At the transition-state theory on HSE06-D3(BJ)//r²SCAN+rVV10 level, the reaction O-Ga(NMe2)2* + H2O → O-Ga(NMe2)(OH)* + HNMe2 (co-reactant's ligand exchange; following O-H* + Ga(NMe2)3 → O-Ga(NMe2)2* + HNMe2; the grafted Ga is bonded to one O and one OH of the surface) on wurtzite ZnO(0001) with a bridging hydroxyl coverage of 5.6 OH/nm² (1.08 nm² supercell) (remark: r2SCAN+rVV10 missed its lab check on barriers; a higher saddle may lie on the way; a lower path may exist; the barrier may be largely the molecule's release from another site; the polar slab has an unscreened field) shows a log10 of the rate of crossing the barrier in s⁻¹ (from the gas at 1 Torr, per free site, 300 °C) of 1.7, a log10 of the rate of crossing the barrier in s⁻¹ (from the gas at 1 Torr, per free site, 400 °C) of 1.8, a log10 of the rate constant of crossing the barrier in s⁻¹ (from the adsorbed state, 100 °C) of -3.3, a log10 of the rate constant of crossing the barrier in s⁻¹ (from the adsorbed state, 200 °C) of 0.2, a log10 of the rate constant of crossing the barrier in s⁻¹ (from the adsorbed state, 300 °C) of 2.5 and a log10 of the rate constant of crossing the barrier in s⁻¹ (from the adsorbed state, 400 °C) of 4.2.
At the transition-state theory on HSE06-D3(BJ)//r²SCAN+rVV10 level, the reaction O-SnMe3* + H2O → O-SnMe2(OH)* + CH4 (co-reactant's ligand exchange; following O-H* + SnMe4 → O-SnMe3* + CH4; the grafted Sn is bonded to one O of the surface) on hydroxylated β-Ga2O3(010), with 5.8 terminal OH and 5.8 bridging OH per nm² (1.37 nm² cell) (remark: r2SCAN+rVV10 missed its lab check on barriers) shows a log10 of the rate of crossing the barrier in s⁻¹ (from the gas at 1 Torr, per free site, 100 °C) of -7.3, a log10 of the rate of crossing the barrier in s⁻¹ (from the gas at 1 Torr, per free site, 200 °C) of -5.6, a log10 of the rate of crossing the barrier in s⁻¹ (from the gas at 1 Torr, per free site, 300 °C) of -4.5, a log10 of the rate of crossing the barrier in s⁻¹ (from the gas at 1 Torr, per free site, 400 °C) of -3.7, a log10 of the rate constant of crossing the barrier in s⁻¹ (from the adsorbed state, 100 °C) of -6.0 and a log10 of the rate constant of crossing the barrier in s⁻¹ (from the adsorbed state, 200 °C) of -2.2.
According to transition-state theory on RPBE//r²SCAN+rVV10, the etch step (*Ge)2(*GeH)Ge• + CHF3(g) → (*Ge)2(*GeH)GeF + CHF2(g) (the dangling bond taking F from CHF3) on hydrogen-passivated Ge(100)-2×1 surface with one hydrogen atom on each dimer atom (cell area 1.28 nm²) (remark: r2SCAN+rVV10 missed its lab check on barriers; semilocal DFT tends to lower or remove radicals' barriers) has a log10 of the rate of crossing the barrier in s⁻¹ (from the gas at 1 Torr, per free site, 25 °C) of -18.7, a log10 of the rate of crossing the barrier in s⁻¹ (from the gas at 1 Torr, per free site, 250 °C) of -9.2 and a log10 of the rate of crossing the barrier in s⁻¹ (from the gas at 1 Torr, per free site, 600 °C) of -3.9.
At the transition-state theory on rev-vdW-DF2//r²SCAN+rVV10 level, the etch step (*O)SiF3 + H2O(g) → *OH + SiF3(OH)(g) (H2O breaking the last Si-O back bond; once the site has reacted with 2 HF) on amorphous SiO2 with an areal fluorine density of 4.1 atoms/nm² (Si site with initial Si-F bond lengths of 1.56, 1.57 and 1.57 Å and Si-O of 1.60 Å, cleavage of the 1.60 Å bond, 1.45 nm² surface cell) (remark: r2SCAN+rVV10 missed its lab check on barriers; one patch of a glass that a learned potential made; one site of one small amorphous model; the surface is metastable, as it has a lower form) shows a log10 of the rate of crossing the barrier in s⁻¹ (from the gas at 1 Torr, per free site, 25 °C) of -7.4, a log10 of the rate of crossing the barrier in s⁻¹ (from the gas at 1 Torr, per free site, 250 °C) of -3.5, a log10 of the rate of crossing the barrier in s⁻¹ (from the gas at 1 Torr, per free site, 600 °C) of -1.4, a log10 of the rate constant of crossing the barrier in s⁻¹ (from the adsorbed state, 25 °C) of -5.8, a log10 of the rate constant of crossing the barrier in s⁻¹ (from the adsorbed state, 250 °C) of 1.6 and a log10 of the rate constant of crossing the barrier in s⁻¹ (from the adsorbed state, 600 °C) of 5.5.
According to transition-state theory on r²SCAN+rVV10, the reaction CBr4(g) → CBr3* + Br* (dissociative adsorption; CBr3 goes to the In atom and Br to the As atom) at two bonded surface atoms (bare In and bare As) on clean InAs(110) (1.57 nm² cell) (remark: this method missed its lab check on barriers; other bonds change too; the saddle may be that of another motion) has a log10 of the rate of crossing the barrier in s⁻¹ (from the gas at 1 Torr, per free site, 400 °C) of 3.6, a log10 of the rate of crossing the barrier in s⁻¹ (from the gas at 1 Torr, per free site, 550 °C) of 3.4 and a log10 of the rate of crossing the barrier in s⁻¹ (from the gas at 1 Torr, per free site, 700 °C) of 3.2.
According to transition-state theory on HSE06-D3(BJ)//r²SCAN+rVV10, the reaction Al(CH3)3(g) → Al(CH3)2* + CH3* (dissociative adsorption; Al(CH3)2 goes to the As atom and CH3 to the Ga atom) at two bonded surface atoms (bare Ga and bare As) on clean GaAs(111)A-2×2 (1.66 nm² cell) (remark: r2SCAN+rVV10 missed its lab check on barriers) has a log10 of the rate of crossing the barrier in s⁻¹ (from the gas at 1 Torr, per free site, 550 °C) of 4.2, a log10 of the rate of crossing the barrier in s⁻¹ (from the gas at 1 Torr, per free site, 700 °C) of 3.5, a log10 of the rate constant of crossing the barrier in s⁻¹ (from the adsorbed state, 400 °C) of 11.7, a log10 of the rate constant of crossing the barrier in s⁻¹ (from the adsorbed state, 550 °C) of 11.8 and a log10 of the rate constant of crossing the barrier in s⁻¹ (from the adsorbed state, 700 °C) of 11.9.
At the transition-state theory on RPBE//r²SCAN+rVV10 level, the etch step CHF3(g) → CHF2 (on 1 Ge) + F (on 1 Si) (CHF3 breaking its C-F bond) on clean Si0.5Ge0.5(100)-p(2×2) with buckled dimers (cell area 1.22 nm²) (remark: not checked against measurements; one random arrangement of the alloy) shows a log10 of the rate of crossing the barrier in s⁻¹ (from the gas at 1 Torr, per free site, 25 °C) of -15.9, a log10 of the rate of crossing the barrier in s⁻¹ (from the gas at 1 Torr, per free site, 250 °C) of -8.3 and a log10 of the rate of crossing the barrier in s⁻¹ (from the gas at 1 Torr, per free site, 600 °C) of -4.0.
According to transition-state theory on r²SCAN+rVV10, the reaction N-H* + AlMe2Cl → N-AlMe2* + HCl (first ligand exchange) on β-Si3N4(0001) with respective NH2 and NH surface densities of 6.0 and 6.0 nm⁻² (cell area 1.50 nm²) (remark: this method missed its lab check on barriers; the products lie above the transition state; the saddle may be that of another motion) has a log10 of the rate of crossing the barrier in s⁻¹ (from the gas at 1 Torr, per free site, 400 °C) of 0.3, a log10 of the rate constant of crossing the barrier in s⁻¹ (from the adsorbed state, 100 °C) of -9.6, a log10 of the rate constant of crossing the barrier in s⁻¹ (from the adsorbed state, 200 °C) of -4.7, a log10 of the rate constant of crossing the barrier in s⁻¹ (from the adsorbed state, 300 °C) of -1.5 and a log10 of the rate constant of crossing the barrier in s⁻¹ (from the adsorbed state, 400 °C) of 0.7.